Computed values

According to vdW-DF3-opt1, the Zr3IrRh2Zn3(10-10) surface in P-62m (18.8 Å thin film) (remark: doubtful: it includes the strain energy of another functional's geometry) has a surface formation energy of 2.06 J m⁻².
According to r2SCAN+D3(BJ), O_i⁰ in BaYSe2F in P4/mmm (30-atom host supercell, chemical potentials taken from the elemental phases) has a formation energy E_f of -1.46 eV.